Simulation summary

## amorphous InGaZnO4 (cooled at 3 K/ps), Ga atom (bonded to 4 O; 3.02 Å from the defect) at interstitial H (charge -1; as H on metal; nearest metals Zn at 1.7 Å, Ga at 1.8 Å, Ga at 3.0 Å, Zn at 3.3 Å and Ga at 3.3 Å)
LAK on r2SCAN geometries results
remark: such values missed their lab check; a learned potential made the glass; usually not the lowest form at this charge; includes a lasting rearrangement of the glass
quadrupole coupling C_Q of ⁷¹Ga: 19.5 MHz